When the (100) surface of LaFePtSi2 (I-4m2) (4.1 Å film) is calculated with GGA-PBE (remark: doubtful), the density of states within about 0.2 eV of the Fermi level is 0.794 states/eV per atom. When the (1 1 1) surface plane of palladium (Pd) (4.5 Å thick film) is calculated with r²SCAN, the density of states within about 0.2 eV of the Fermi level is 2.175 states/eV per atom.